Calculated properties

| Crystal | Method | Remark | Result |
|---|---|---|---|
| P63/mmc AuSn(10-10) on P63/mmc Hf(0001) | r2SCAN+rVV10 | - | work of separation 3.05 J/m²; shortest distance across 2.82 Å; contact potential -0.253 eV |
| Fm-3m Al(100) on R-3m B6O(10-11) | r2SCAN+rVV10 | this method failed a lab check: work of separation | work of separation 3.12 J/m² |
| R-3m Sb(0001) on Fm-3m Cu(111), coincidence cell 2 | r2SCAN+rVV10 | - | work of separation 1.37 J/m²; shortest distance across 2.47 Å; contact potential -0.551 eV |
| P-3m1 ZrTe2(0001) on Amm2 BaTiO3(100) | r2SCAN+rVV10 | this method failed a lab check: work of separation | work of separation 0.410 J/m² |
| Fm-3m NdTe(100) on Pm-3m Ni3Si(100) | r2SCAN+rVV10 | - | work of separation 2.51 J/m²; shortest distance across 2.51 Å; contact potential -1.65 eV |
| Fm-3m Pt(100) on I-4 Hg2GeSe4(001) | r2SCAN+rVV10 | this method failed a lab check: work of separation | work of separation 1.94 J/m² |
| P63/mmc Ti(0001) on P63/mmc SrIn2P2(0001) | r2SCAN+rVV10 | this method failed a lab check: work of separation | work of separation 2.76 J/m² |
| P63/mmc WSe2(0001) on R-3 Ba2BiSbO6(11-20) | r2SCAN+rVV10 | - | work of separation 0.348 J/m²; shortest distance across 2.96 Å; interface dipole 0.0555 eV |